Computed values

r²SCAN+rVV10 on rescaled PBEsol geometries gives the Co solute atom at the (111) surface of Ir (#225) (stepped (332) slab, no reconstruction, step type: B (close-packed, triangular microfacet), terrace width: 12.5 Å, coverage: 1 Co per 8.1 Å of step, adatom site: terrace hcp) an atomic magnetic moment of cobalt of 2.2 μ_B. r²SCAN+rVV10 gives the reaction B-O-H* + InMe3 → B-O-InMe2* + CH4 (next cycle's ligand exchange; following O-H* + BCl3 → O-BCl2* + HCl and then O-BCl2* + H2O → O-BCl(OH)* + HCl and then O-BCl(OH)* + H2O → O-B(OH)2* + HCl; the grafted B is bonded to one O of the surface) on (101)-oriented alpha-cristobalite SiO<sub>2</sub> with a silanol number of 4.9 OH/nm2 (all single silanols) (cell area 1.63 nm²) a saddle-point distance R(H···C) of the bond formed in the reaction of 1.41 angstrom, a saddle-point distance R(In···O) of the bond formed in the reaction of 3.09 angstrom, a TS bond length of the scissile O-H bond of 1.23 angstrom, a TS bond length of the scissile In-C bond of 2.39 angstrom and a lower bound on the imaginary frequency of the transition state of 1077 cm^-1. PBEsol ΔSCF on r²SCAN geometries predicts that a complex of substitutional S on the O site and substitutional Sr on the Hf site (S<sub>O</sub>–Sr<sub>Hf</sub>) in monoclinic HfO<sub>2</sub> (charge 0, on the O site with 3 Hf at 2.04 to 2.14 Å, atom: O with 2 Hf at 1.99 to 2.02 Å and 1 Sr at 2.48 Å, 2.5 Å from the defect) (remark: such values missed their lab check) has an O 1s core-level shift relative to the same site in the perfect crystal of -0.68 eV and a ΔE<sub>B</sub>(O 1s) relative to the perfect-crystal O site average of -0.92 eV. LDA gives HfO<sub>2</sub> (polar orthorhombic Pca2₁) doped with Gd on 12.5% of the cation sublattice and charge-balanced by vacancies on 3.12% of O sites ((001) layer under equibiaxial strain of +2%, one Hf<sub>28</sub>Gd<sub>4</sub>O<sub>62</sub> special quasi-random cell, domain-wall-free switching with interchange of spacer and polar sublayers) (remark: the same calculation in r2SCAN+rVV10 missed its lab check; real films switch at far lower fields) a theoretical intrinsic coercivity from the steepest slope of the polarization-reversal path, forward of 12.4 MV/cm and a backward intrinsic coercive field (maximum-slope estimate from the switching path) of 3.9 MV/cm. PBE0-D3(BJ)/SMD//B3LYP-D4 predicts that the aqueous cleavage of the B-O bond of BF2-OSi(OH)3 (a cluster model of borosilicate glass) by H2F3⁻ (3 further explicit waters, etchant at 1 mol/L, associative path) (remark: this method missed its lab check; in ωB97M-V/SMD it lies below a neighboring minimum, so is no barrier from that side) has a G(TS2) − G(separated reactants) for H transfer at 25 °C of -23.2 kJ mol⁻¹. ωB97M-V/SMD//B3LYP-D4 gives the wet-etch step in which aqueous HF cleaves the Si-Si bond of the Si(OH)<sub>3</sub>-Si(SiH<sub>3</sub>)<sub>2</sub>GeH<sub>3</sub> cluster representing SiGe (with 3 extra explicit water molecules and 1 M etchant, via an associative route) (remark: this method missed its lab check) an electronic energy of the entrance-channel complex relative to the separated-reactant asymptote of -42.9 kJ mol⁻¹, an electronic energy change from the separated reactants to the first transition state (forming the Si-F bond) of -15.2 kJ mol⁻¹, an electronic energy of adduct IM1 with respect to the separated reactants of -33.9 kJ mol⁻¹, a TS2 electronic energy referenced to the free reactants (Si-Si bond-breaking step) of -13.7 kJ mol⁻¹, an electronic energy of IM2 (bond cleaved, new group attached to the centre) with respect to the isolated reactants of -32.3 kJ mol⁻¹ and an electronic energy of TS3 (H transfer) relative to the separated reactants of -24.5 kJ mol⁻¹. RPBE on rescaled r²SCAN geometries gives the F-H complex (off-center substitutional F at the Mo site, interstitial H) in Mo (#229) (supercell with 108 lattice sites) (remark: not checked against measurements; may include binding to the vacancy beside F; the interaction reaches far, so further shells and periodic images may matter; only an order of magnitude, with no vibrational entropy) a log₁₀ K<sub>eq</sub> for the pairing reaction X + Y ⇌ XY at 100 °C (dilute limit, concentrations normalized per host atom) of 12.1 and a log₁₀ K<sub>eq</sub> for the pairing reaction X + Y ⇌ XY at 400 °C (dilute limit, concentrations normalized per host atom) of 6.7. r²SCAN+rVV10 gives a Si atom (in SiH3; bonded to 3 H, and to O of the surface) of reacted SiH4 (split into SiH3 (on O) and H (on Zn)) on (0001)-oriented wurtzite-phase ZnO, surface-hydroxylated to 5.6 bridging OH groups/nm² (adsorbed at an areal density of 0.92/nm²) (remark: the slab has an unscreened polarization field; other products may be lower) a minimum Si–H bond length of 1.48 angstrom, a maximum Si–H bond length of 1.51 angstrom, a length of the Si-O bond to the substrate of 1.61 angstrom and a vertical offset Δz from the highest non-H atom of the pre-adsorption surface of 1.6 angstrom. a collision-limit estimate on ωB97M-V//PBE0-D3(BJ) predicts that the gas-phase reaction TaF5(NMe3) → TaF5 + NMe3 (remark: not checked against measurements) has a common logarithm of an upper bound on the high-pressure-limit rate constant in s⁻¹ at 200 °C of 2.8. DLPNO-CCSD(T)/CBS//B3LYP-D4 plus ωB97M-V/SMD solvation predicts that the aqueous cleavage of the Si-H bond of SiH(SiH3)F-H (a cluster model of silicon) by HF (3 further explicit waters, etchant at 1 mol/L, associative path) (remark: this method missed its lab check; the change with temperature is unreliable) has a log10 of the per-bond transition state theory rate in s⁻¹ at 80 °C in 1 M etchant of 1.7. HSE06-D3(BJ)//r²SCAN+rVV10 predicts that the reaction O-H* + Si2Cl6 → O-Si(SiCl3)Cl2* + HCl (first ligand exchange; SiCl3 = trichlorosilyl) on hydroxylated monoclinic-phase ZrO<sub>2</sub>(-111) at 2.3 terminal OH, 2.3 bridging OH and 2.3 H<sub>2</sub>O per nm² (cell area 1.33 nm²) (remark: r2SCAN+rVV10 missed its lab check on barriers; a higher saddle may lie on the way; other bonds change too; the saddle covers only a later part of the step) has an E<sub>TS</sub> − E<sub>IS</sub> (activation barrier from the start of the path) of 0.37 eV, a barrier height measured from the separated reactants of -1.44 eV and an effective barrier with desorption included (largest climb from any state to a later one along the reaction path) of 0.85 eV. r²SCAN predicts that an O atom (bonded to 1 In and 2 Ga; 3.32 Å from the defect) at an O vacancy (charge +2; the missing O was bonded to 3 Ga; nearest metals Ga at 2.2 Å, Ga at 2.6 Å, Ga at 2.6 Å, Ga at 3.1 Å and Ga at 3.2 Å) in amorphous In-Ga-O with In:Ga = 1:2 (remark: such values missed their lab check; a learned potential made the glass; includes a lasting rearrangement of the glass) has a NQCC C_Q for ¹⁷O of 5.22 MHz and an EFG asymmetry parameter η of 0.13. r²SCAN+rVV10 predicts that the band of the Zn-C stretch of CH2 bonded to C and Zn (one mode per cell) at the reacting site after the step ZnEt2 → ZnEt* + Et* on bare rhodium (111) substrate (1.0 nm² surface cell) (remark: the product may have lower forms) has an average length of the bonds undergoing the stretching vibration of 1.961 angstrom and a longitudinal interatomic force constant (Cartesian IFC) of the bond of 8.9 eV/Å². TASK gives a Si dangling bond (backed by two O and one Si) with added S near the interface of SiO2 on Si(001) (model 2) (z = 0.9 Å into amorphous SiO<sub>2</sub>, with z = 0 at interface 1) (remark: one site in one model; a lower structure may be missing; the passivant also bonds to other atoms; includes a wider rearrangement of the stack; its rebonding leaves an atom further out short of a bond; the same calculation in HSE06 missed its lab check) a 0/-1 trap level above the silicon valence band edge of 0.17 eV. ωB97M-V//ωB97X-D3(BJ) gives the initial complex of SiH(OCH<sub>3</sub>)<sub>3</sub> with AlH<sub>3</sub> on the gas-phase ligand-exchange pathway to SiH<sub>2</sub>(OCH<sub>3</sub>)<sub>2</sub> + AlH<sub>2</sub>(CH<sub>3</sub>O) (singlet state) (remark: not checked against measurements) a relative enthalpy ΔH at 298 K (isolated reactants taken as zero) of -94.2 kJ mol⁻¹. r²SCAN+rVV10 gives the band of the bend of SiH bonded to three Ru (mixed with the antisymmetric stretch of H bonded to Ru and Si; symmetric stretch of H bonded to Ru and Si; the higher in wavenumber of 2 such; one mode per cell) at the reacting site before the step SiH3* → SiH2* + H* (earlier: SiH4 dissociates at its bond to H) on bare ruthenium (0001) substrate (1.0 nm² surface cell) (remark: such values missed their lab check in r2SCAN+rVV10; other bonds also changed, which the equation doesn't show) a band position (harmonic approximation) of 750 cm^-1 and a harmonic frequency with H replaced by D of 532 cm^-1.